First-principles data

Q: What does r2SCAN ΔSCF on r2SCAN+rVV10 geometries give for a surface Ga atom (bonded to F and 3 N; 1.7 Å below the surface's top heavy atom; one of 3 alike) of GaN(0001) surface with three F atoms per four surface Ga atoms (remark: its lab check passed, but had no case like this; the slab has an unscreened polarization field; its calibration, in a metal, may not carry over)?
A: The Ga 2p3/2 BE (vs. E_vac, one-point calibration to experiment) is 1124.04 eV.

Q: What does DD-PBE0 on HSE06 geometries give for Li on Hf's site in monoclinic HfO2 (space group P21/c) (charge -2, spin 1/2, about C1 symmetry, nucleus: O with 3 Hf at 2.03 to 2.16 Å, 2.8 Å from the atom with the most spin) (remark: this charge is never the stable one)?
A: The isotropic ¹⁷O HFCC is -6.66 MHz, the uniaxial hyperfine constant b of the oxygen-17 nucleus (A∥ = a + 2b) is -6.83 MHz, the ¹⁷O CQ is -0.99 MHz and the spin density integrated over the atom's Voronoi cell is 0.038 electrons.